Simulation summary

compound  space group  case  method  remark  result
CuLaBaS3  Pnma, No. 62  As-on-S substitution (site 1 of 3), 1 in 24  HSE06  -  computed widest gap near the Fermi level 1.066 eV; computed gap between filled and empty levels 0.721 eV; net spin moment of the cell 1 μB; largest spin moment on one atom 0.193 μB
Ti3Se4  C2/m, No. 12  (010) face, 8.7 Å film  r²SCAN  -  surface energy 0.8 J/m2
1T-PtTe2  -  In-on-Pt substitution, 1 in 9  LDA  doubtful: it includes the strain energy of another functional's geometry  substitution energy 1.7 eV
NbZnF6  R-3, No. 148  (11-20) face, 10.5 Å film  MVS  -  ionization potential 4.1 eV
SrLiP  P63/mmc, No. 194  (11-20) face, 4.3 Å film  r²SCAN  -  ionization potential 2.6 eV
K2MgSnTe4  I-42m  (100) surface, 17.1 Å film  r²SCAN  -  electron affinity 4.3 eV
AlGaIn4Sb6  Pmm2, No. 25  Pb-on-In substitution (site 2 of 4), 1 in 8  LDA  -  density of states within about 0.4 eV of the Fermi level 0.455 states/eV per atom
MgY2  Cmcm  (001) surface, 5.4 Å film  HSE06  doubtful: it includes the strain energy of another functional's geometry  surface energy 0.9 J/m2
Na2SeS  P63mc, No. 186  -  PBEsol+D3  -  hole mass (harmonic mean over directions) 0.639 m_e; highest zone-centre vibration of the computed cell 348.8 cm⁻¹; energy of mixing from NaSe and NaS in the P63/mmc structure 9.922 meV/atom
NiAg2Cu4  R3m  -  MACE-MPA-0 (machine-learned potential)  without LO-TO splitting  highest zone-center phonon 239 cm-1
La4YSe5  I4/mmm  (110) surface, 11.9 Å film  r2SCAN+rVV10  -  work function 2.5 eV
SnIn3Zn4Ba2  P-4m2, No. 115  Al-on-Zn substitution (site 2 of 3), 1 in 16  r2SCAN+SOC  -  density of states within about 0.4 eV of the Fermi level 0.386 states/eV per atom